DFT results

At the DFT-PBEsol level, Bi incorporated on the S sublattice in hexagonal KLiS (P6₃/mmc, hexagonal) (on 1 of 8 sublattice sites) (remark: doubtful: the moment doesn't fit the electron count, so bands are partly filled on this k-mesh) shows a calculated max. energy gap near EF of 1.213 eV and a calculated occupied-unoccupied gap of 0.000 eV. According to PBEsol+DMFT, monoclinic FeCo₄PdPt₅Cu (Pm, monoclinic) has a largest paramagnetic-state d-shell local moment at long times of 2.734 Bohr magnetons and a maximum instantaneous local moment of a d shell of 2.911 Bohr magnetons.